gaseous SiF2(OSiMe3) (name: difluoro(trimethylsiloxo)silicon) was studied in binary-encounter-Bethe (BEB) theory on Hartree-Fock orbitals with an ωB97M-V threshold (remark: this method missed its lab check), where its total electron ionization (EI) cross-section maximum equals 16.3 Å².

gaseous TaO2 (name: tantalum dioxide) was studied in binary-encounter-Bethe (BEB) theory on G0W0 levels//ωB97X-D3(BJ) (remark: not checked against measurements), where its total electron ionization (EI) cross-section maximum equals 8.41 Å² and its electron ionization (EI) cross-section peak energy equals 80 eV.

gaseous Cu(acac)(SMe2) (name: (acetylacetonato)(dimethyl sulfide)copper) was studied in binary-encounter-Bethe (BEB) theory on G0W0 levels//ωB97X-D3(BJ) (remark: not checked against measurements), where its total electron ionization (EI) cross-section maximum equals 30.5 Å² and its electron ionization (EI) cross-section peak energy equals 82 eV.

Within binary-encounter-Bethe (BEB) theory on Hartree-Fock orbitals with an ωB97M-V threshold, gaseous GeCl2(NEtMe) (name: dichloro(ethylmethylamido)germanium) (remark: this method missed its lab check; its ionization threshold is unsure) is found to have a total electron ionization (EI) cross-section maximum of 19.0 Å².